Crystal; Symmetry; Theory; ρ(300 K) [μΩ-cm]
Be4PbAs3; P4/mmm; PBEsol; 67.4
Ag1 Th2; I4/mcm, #140; r2SCAN; 56.9
Hf1 Ru3 Ti2; P4/mmm, #123; r2SCAN; 6.2
C1 N1 Pa2; P4/mmm, #123; PBEsol; 10.6
LiMgPt2; P-6m2; PBEsol; 5.8
La1 N2 Ru1; P4/mmm, #123; PBEsol; 18.8
B2 Na3 Pt7; R-3m, #166; r2SCAN; 20.6
Al4 Ir3 Os1; Im-3m, #229; r2SCAN; 1.8